A (110) slab of AuSn [#123] (thickness t = 4.9 Å) was studied in r2SCAN, where its work function equals 4.4 eV.

Substitutional nitrogen on the selenium site (NSe) (site 2 of 3) in TiMo₃S₅Se₃ [#8] (1 in every 6 substituted) was studied in LDA, where its density of states within about 0.4 eV of the Fermi level equals 0.389 states/eV per atom.

Mg₂Zn₃SSe₄ [#44] was studied in HSE06, where its formation energy equals -1.1 eV per atom.

Within HSE03, a (100) slab of Ag₂CuPS₄ [#82] (thickness t = 11.1 Å) is found to have an ionization energy of 6.3 eV.

Within HSE06, a (100) slab of HfFeNiSi₂ [#119] (thickness t = 7.4 Å) (remark: doubtful) is found to have a work function of 4.5 eV.

Within PBEsol, a (100) slab of Fe₇Co [#139] (thickness t = 7.9 Å) is found to have a theoretical band gap of 0.0 eV.

The (100) surface of Ag4ZnIn2 [C2/m] (5.8 Å film) was studied in PBEsol, where its surface energy equals 0.8 J/m².

Sc₂Rh₄InAl [#123] was studied in PBEsol+DMFT, where its largest lasting moment of a d shell in the paramagnet equals 0.012 μB, its largest instantaneous moment of a d shell equals 1.164 μB and its mass enhancement of the quasiparticles equals 1.052.

A neutral iron-on-aluminum antisite defect (FeAl) in FeAlF₆ [#148] (32-atom host supercell) was studied in PBEsol, where its net spin moment of the cell equals 25 μB and its largest spin moment on one atom equals 4.077 μB.

Within vdW-DF-cx, a neutral aluminum vacancy (VAl) in Ba₃AlN₃ [#176] (42-atom host supercell) is found to have a net spin moment of the cell of 3 μB and a largest spin moment on one atom of 0.485 μB.

Within r2SCAN, SnSi2 [Pm] is found to have a lattice constant a of 7.138 Å, a lattice constant b of 4.110 Å and a lattice constant c of 10.04 Å.

Within r2SCAN+rVV10, a neutral germanium vacancy (VGe) in Cs₂GeAs₂ [#72] (30-atom host supercell) is found to have a net spin moment of the cell of 3.999 μB and a largest spin moment on one atom of 0.422 μB.

O substituting for C (site 1 of 3) in W4MoC5 [P-6m2] (20% O) was studied in optB88-vdW, where its density of states within about 0.4 eV of the Fermi level equals 0.199 states/eV per atom.

A neutral barium vacancy (VBa) in BaMgO₂ [#152] (36-atom host supercell) was studied in PBEsol, where its net spin moment of the cell equals 2 μB and its largest spin moment on one atom equals 0.167 μB.

Within r2SCAN+D3(BJ), VS₂ [#64] (remark: doubtful) is found to have a volume of 17 Å³ per atom.

Within PBEsol+D3(BJ), Ag5AuCu10 [Immm] is found to have a density of states within about 0.4 eV of the Fermi level of 0.275 states/eV per atom.

Neutral oxygen at an interstitial site (Oᵢ) in UWB₄ [#65] (24-atom host supercell) was studied in PBEsol, where its largest shift of a host atom equals 0.361 Å.

Within r2SCAN+SOC, a neutral iridium-on-rhodium antisite defect (IrRh) in BaRhIrSn₂ [#129] (30-atom host supercell) is found to have a density of states within about 0.4 eV of the Fermi level of 0.621 states/eV per atom.

Within HLE16, a (010) slab of BaHfSe₃ [#63] (thickness t = 10.7 Å) is found to have an ionization energy of 5.5 eV.

Within SOGGA, Ba₂CdWO₆ [#87] is found to have a theoretical widest gap near the Fermi level of 3.235 eV and a theoretical gap between filled and empty levels of 3.235 eV.

A neutral nitrogen vacancy (VN) (site 4 of 4) in Hf₂Zr₅C₃N₄ [#8] (42-atom host supercell) was studied in r2SCAN+SOC, where its density of states within about 0.4 eV of the Fermi level equals 0.217 states/eV per atom.

Substitutional Na on the Co site in cubic Co<sub>2</sub>FeSi [No. 225] (substituted fraction x = 1/16) was studied in PBEsol, where its substitution energy equals 3.4 eV.

A (112̄0) slab of CrMo₃C₂N₂ [#156] (thickness t = 4.2 Å) was studied in HSE03, where its theoretical band gap equals 0.0 eV.

A (110) slab of Ta₂Ru [#123] (thickness t = 6.7 Å) was studied in r2SCAN (remark: doubtful), where its density of states within about 0.2 eV of the Fermi level equals 0.939 states/eV per atom.